Calculated properties

RPBE on rescaled r2SCAN geometries (VASP) gives Nb_Ru at the (111) intrinsic stacking fault in ruthenium [Fm-3m] (remark: not checked against measurements) a segregation energy at the site closest to the fault plane (negative = bound) of 0.159 eV and a minimum segregation energy among sites near the fault, negative if attractive of -0.043 eV.